Computed values

A H_i^0 center in KLaSiS4 in P21 (supercell of 28 atoms) was studied in HSE06 hybrid DFT, where its computed largest energy gap near the Fermi level equals 3.651 eV and its computed gap between the highest occupied and lowest unoccupied levels equals 0.000 eV. A Li_i^0 center in Cs3MnH5 in I4/mcm (supercell of 36 atoms) was studied in HISS, where its computed largest energy gap near the Fermi level equals 3.091 eV, its computed gap between the highest occupied and lowest unoccupied levels equals 0.445 eV, its total spin magnetic moment of the cell equals 19 μB and its largest local magnetic moment (spin contribution) equals 3.818 μB. As substituting for O (site 1 of 4) in CuZnP2O7 in C2 (1 in 28) was studied in HSE06 hybrid DFT, where its computed largest energy gap near the Fermi level equals 1.940 eV, its computed gap between the highest occupied and lowest unoccupied levels equals 1.893 eV, its total spin magnetic moment of the cell equals 3 μB and its largest local magnetic moment (spin contribution) equals 0.806 μB. Within PBEsol+D3(BJ), a Vac_Cd^0 center (next to 4 Te) in Mg3Cd3STe5 in P3m1 (supercell of 48 atoms) is found to have a computed largest energy gap near the Fermi level of 0.682 eV and a computed gap between the highest occupied and lowest unoccupied levels of 0.000 eV. A P_O center in layered lithium chromite (substituted fraction x = 1/14) was studied in HSE06 hybrid DFT (remark: not the ground state), where its computed largest energy gap near the Fermi level equals 2.291 eV, its computed gap between the highest occupied and lowest unoccupied levels equals 0.000 eV, its total spin magnetic moment of the cell equals 20 μB and its largest local magnetic moment (spin contribution) equals 2.884 μB. Within r2SCAN+D3(BJ), a Vac_Sr^0 center (site 2 of 2) in ordered Sr0.75Ca0.25F2 in I4/mmm (supercell of 48 atoms) is found to have a computed largest energy gap near the Fermi level of 7.502 eV and a computed gap between the highest occupied and lowest unoccupied levels of 0.000 eV. A Zn_Li center in LiSbS2 in R-3 (with 8.33% zinc) was studied in HSE06 hybrid DFT, where its computed largest energy gap near the Fermi level equals 1.566 eV and its computed gap between the highest occupied and lowest unoccupied levels equals 0.000 eV. A 2D sheet of ordered BiOBr0.5I0.5 was studied in HSE06 hybrid DFT, where its computed largest energy gap near the Fermi level equals 2.274 eV and its computed gap between the highest occupied and lowest unoccupied levels equals 2.274 eV.